{"formula": "RuRhCoAl₃", "sg": "Amm2", "case": "(010) surface plane, d_slab = 6.2 Å", "xc": "DFT (LDA)", "calculated band gap [eV]": 0.00}
{"formula": "ordered Sc₀.₅Al₀.₅N", "sg": "P4/mmm", "case": "(110) surface plane, d_slab = 10.7 Å", "xc": "DFT-PBEsol", "calculated band gap [eV]": 1.21}